BaB2O4 (space group C2) | DFT-r2SCAN | shear modulus of elasticity: 29 GPa | Young modulus: 76 GPa; vs experiment: BaB2O4 (β, R3): shear modulus 11 GPa, Young's modulus 30 GPa
Cr5ReB4 (space group Amm2) | DFT-r2SCAN | shear modulus of elasticity: 195 GPa | Young modulus: 482 GPa